Computed values

transition-state theory on r2SCAN+rVV10 predicts that the reaction Zr(NMe2)4 → C8H23N4Zr* + H* (by C-H scission; Zr(NMe2)4 = tetrakis(dimethylamido)zirconium) at a full inhibitor layer of butanethiol (bound by BuSH → C4H9S* + ½ H2; 6.1 per nm²) on clean (110) surface of tungsten (1.48 nm² supercell, gas pressure 10 Pa) (remark: not checked against measurements; from a constrained structure, not a true saddle; with estimated vibrations) has an Arrhenius activation energy of the reaction from the adsorbed state at 250 °C of 6.73 eV, a log10 of the prefactor of the reaction from the adsorbed state in s⁻¹ at 250 °C of 8.0, a lg(k/s⁻¹) for the reaction starting from the adsorbed state, 250 °C of -56.9 and a log10 of the reactive sticking probability at 250 °C of -72.4.
transition-state theory on ωB97M-V//r2SCAN+rVV10 predicts that the reaction [C6H6N]* + HfCl4 → Cl* + [C6H6N]HfCl3 at a full inhibitor layer of aniline (bound by aniline + OH* → C6H6N* + H2O; 4.6 per nm²), less one molecule per cell, on hydroxylated m-HfO₂(1̄11) (2.3 terminal OH/nm², 2.3 bridging OH/nm²) (1.31 nm² supercell, gas pressure 10 Pa) (remark: not checked against measurements; from a constrained structure, not a true saddle; the top may be a constrained point on the way into the layer; with estimated vibrations) has an Arrhenius activation energy of the reaction from the adsorbed state at 250 °C of 0.35 eV, a lg(k/s⁻¹) for the reaction starting from the adsorbed state, 250 °C of 9.7, a lg(k_rev/s⁻¹), T = 250 °C of 7.4 and a log10 of the reactive sticking probability at 250 °C of -3.9.
transition-state theory on optB88-vdW//r2SCAN+rVV10 gives the reaction O-H* + GaCl3 → O-GaCl2* + HCl at a full inhibitor layer of (dimethylamino)trimethylsilane (bound by SiMe3(NMe2) + H* → SiC3H9* + C2H7N; 2.8 per nm²), less one molecule per cell, on amorphous SiO2 with 4.1 OH per nm² (1.45 nm² cell, gas at 10 Pa) (remark: not checked against measurements; one patch of a glass that a learned potential made; the slab has a lower form; with estimated vibrations) an Arrhenius activation energy of the reaction from the adsorbed state at 250 °C of 0.82 eV, a lg(k/s⁻¹) for the reaction starting from the adsorbed state, 250 °C of 5.2, a lg(k_rev/s⁻¹), T = 250 °C of 9.2, an Arrhenius activation energy for product desorption into the gas phase at 250 °C of 0.41 eV, a log10 of the first-order rate constant for desorption of the gaseous product in s⁻¹ at 250 °C of 11.6 and a log10 of the reactive sticking probability at 250 °C of -2.3.
transition-state theory on rev-vdW-DF2//r2SCAN+rVV10 predicts that the reaction Ir(MeCp)(chd) → C12H14Ir* + H* (by C-H scission; Ir(MeCp)(chd) = (1,3-cyclohexadiene)(methylcyclopentadienyl)iridium) on clean (111) surface of copper (0.88 nm² supercell, gas pressure 10 Pa) (remark: this method missed its lab check on sticking probabilities; with estimated vibrations) has an Arrhenius activation energy of the reaction from the adsorbed state at 250 °C of 0.94 eV, a lg(k/s⁻¹) for the reaction starting from the adsorbed state, 250 °C of 3.4, a lg(k_rev/s⁻¹), T = 250 °C of 5.9 and a log10 of the reactive sticking probability at 250 °C of -8.3.
transition-state theory on rev-vdW-DF2//r2SCAN+rVV10 gives the reaction [C6H6N]* + AlHMe2 → Me* + [C6H6N]AlHMe* (AlHMe2 = hydridodimethylaluminium) at a full inhibitor layer of aniline (bound by aniline → C6H6N* + ½ H2; 4.5 per nm²), less one molecule per cell, on bare TiN(100) surface (1.78 nm² supercell, gas pressure 10 Pa) (remark: not checked against measurements; a lower path may exist; from a constrained structure, not a true saddle; its electronic state is in doubt; the top may be a constrained point on the way into the layer; the top of the way in, as none of the reaction's own was located; with estimated vibrations) an Arrhenius activation energy of the reaction from the adsorbed state at 250 °C of 1.67 eV, a lg(k/s⁻¹) for the reaction starting from the adsorbed state, 250 °C of 0.0 and a log10 of forward reaction events per site per second at 250 °C, disregarding the reverse reaction of -0.1.
transition-state theory on optB88-vdW//r2SCAN+rVV10 predicts that the reaction N-H* + Hf(NEtMe)4 → N-Hf(NEtMe)3* + HNEtMe (Hf(NEtMe)4 = tetrakis(ethylmethylamido)hafnium) on amorphous Si3N4 with 4.3 F and 4.3 NH per nm² (1.16 nm² cell, gas at 10 Pa) (remark: r2SCAN+rVV10 missed its lab check on sticking probabilities; crowded by its periodic images; its edge-sharing tetrahedra may be unusually reactive; one patch of a glass that a learned potential made; the slab has a lower form; with estimated vibrations) has an Arrhenius activation energy of the reaction from the adsorbed state at 250 °C of 0.50 eV, a lg(k/s⁻¹) for the reaction starting from the adsorbed state, 250 °C of 8.7, a lg(k_rev/s⁻¹), T = 250 °C of 4.1 and a log10 of the reactive sticking probability at 250 °C of -0.2.
transition-state theory on rev-vdW-DF2//r2SCAN+rVV10 gives the reaction AlH3(NMe3) → AlH2(NMe3)* + H* (AlH3(NMe3) = trihydrido(trimethylamine)aluminium) at a full inhibitor layer of butanethiol (bound by BuSH → C4H9S* + ½ H2; 5.7 per nm²) on bare Ru(0001) (1.57 nm² cell, gas at 10 Pa) (remark: not checked against measurements; from a constrained structure, not a true saddle; other bonds change too; the inhibitors move aside, over an unknown barrier; the top may be a constrained point on the way into the layer; with estimated vibrations) an Arrhenius activation energy of the reaction from the adsorbed state at 250 °C of 2.56 eV, a lg(k/s⁻¹) for the reaction starting from the adsorbed state, 250 °C of -12.6, a lg(k_rev/s⁻¹), T = 250 °C of -7.9 and a log10 of the reactive sticking probability at 250 °C of -27.3.